With r²SCAN+rVV10, we obtain for the reaction MoO2Cl2 → MoO2Cl* + Cl* (dissociative adsorption) on bare GaAs(110) (1.35 nm² cell) a length of the new Mo-As bond in the product of 2.46 Å and a length of the new Cl-Ga bond in the product of 2.18 Å.